compound; symmetry; method; remark; result
AuMoNbTa; F-43m; MACE-MPA-0 (machine-learned potential); -; "C11 189.0 GPa; C12 218.9 GPa; C44 52.50 GPa"
V4MoSc; F-43m; PET-OMat-S (machine-learned potential); -; "C11 132.4 GPa; C12 147.8 GPa; C44 13.15 GPa"
MgBa2Te2Cl2; I4/mmm; PET-OMAD-S (machine-learned potential); -; "C11 50.98 GPa; C12 11.79 GPa; C13 22.31 GPa; C33 56.21 GPa; C44 -1.66 GPa"
Be4Se3O; P-43m; SevenNet-0 (machine-learned potential); -; "C11 123.0 GPa; C12 50.38 GPa; C44 -8.25 GPa"
SnAuPd2; Fm-3m; SevenNet-0 (machine-learned potential); -; "C11 125.5 GPa; C12 132.8 GPa; C44 20.28 GPa"
SnCuRhTi; F-43m; MACE-MPA-0 (machine-learned potential); doubtful: the cell is unstable against strain in DFT; "C11 155.5 GPa; C12 160.9 GPa; C44 72.66 GPa"
CoAl2Si; P63/mmc; GGA-PBEsol; doubtful: the cell is unstable against strain in DFT; "C11 165.6 GPa; C12 192.5 GPa; C13 79.09 GPa; C33 257.3 GPa; C44 70.96 GPa"
AgCsBr2; R-3m; PET-OMat-S (machine-learned potential); -; "C11 15.38 GPa; C12 27.68 GPa; C13 15.67 GPa; C33 31.24 GPa; C44 5.93 GPa"
SnNbSc; P4/nmm; HSE06; doubtful: the cell is unstable against strain in DFT; "C11 88.99 GPa; C12 144.7 GPa; C13 72.03 GPa; C33 202.9 GPa; C44 44.59 GPa"
KBrF2; R-3m; PET-MAD-S 1.6 (machine-learned potential); -; "C11 31.81 GPa; C12 13.53 GPa; C13 16.29 GPa; C33 30.37 GPa; C44 -3.26 GPa"
Sc2MgSe4; R-3m; PET-OMAD-S+D3(BJ) (machine-learned potential); -; "C11 57.56 GPa; C12 33.47 GPa; C13 32.02 GPa; C33 47.28 GPa; C44 -18.77 GPa"
GaNaSe2; I-42d; PET-MAD-S 1.6 (machine-learned potential); -; "C11 62.71 GPa; C12 23.86 GPa; C13 26.42 GPa; C33 25.25 GPa; C44 18.36 GPa"
Mo2CuAl; P4/mmm; PET-OMat-S (machine-learned potential); doubtful: the cell is unstable against strain in DFT; "C11 209.0 GPa; C12 241.2 GPa; C13 114.1 GPa; C33 271.6 GPa; C44 92.28 GPa"
Ta3CdB8; P6/mmm; GGA-PBEsol; doubtful: the cell is unstable against strain in DFT; "C11 538.1 GPa; C12 81.65 GPa; C13 83.01 GPa; C33 147.0 GPa; C44 -18.66 GPa"
LaRbO2; R3m; PET-MAD-S 1.6 (machine-learned potential); -; "C11 145.8 GPa; C12 51.85 GPa; C13 22.64 GPa; C33 113.2 GPa; C44 -8.65 GPa"
In2CH2; P-3m1; GGA-PBEsol; -; "C11 113.9 GPa; C12 30.87 GPa; C13 0.74 GPa; C33 8.60 GPa; C44 -0.53 GPa"
ThCu2Br6; P-31m; rVV10; doubtful: the cell is unstable against strain in DFT; "C11 25.69 GPa; C12 40.88 GPa; C13 13.23 GPa; C33 31.09 GPa; C44 5.30 GPa"
Hf2PdGa; Fm-3m; PET-MAD-S 1.6 (machine-learned potential); -; "C11 132.9 GPa; C12 157.7 GPa; C44 40.46 GPa"
CuBa2Si; R3m; PET-OMAD-S (machine-learned potential); -; "C11 50.85 GPa; C12 4.58 GPa; C13 0.01 GPa; C33 0.07 GPa; C44 -0.01 GPa"
BeCdZn2O4; R3m; GGA-PBEsol; doubtful: the cell is unstable against strain in DFT; "C11 113.8 GPa; C12 150.2 GPa; C13 105.2 GPa; C33 318.9 GPa; C44 19.48 GPa"
AlYP2; P3m1; MACE-MPA-0 (machine-learned potential); -; "C11 81.16 GPa; C12 47.78 GPa; C13 47.76 GPa; C33 81.93 GPa; C44 -1.87 GPa"
Ta3Cu2Al3; P3m1; EAM (force field); -; "C11 53.97 GPa; C12 122.5 GPa; C13 36.10 GPa; C33 130.4 GPa; C44 -22.53 GPa"
BiNa3S4; I-43m; PET-MAD-S 1.6+D3(BJ) (machine-learned potential); -; "C11 32.70 GPa; C12 20.63 GPa; C44 -0.22 GPa"
GaPt2CaSi; I4mm; PET-OMat-S (machine-learned potential); -; "C11 132.4 GPa; C12 55.39 GPa; C13 97.13 GPa; C33 161.5 GPa; C44 50.54 GPa"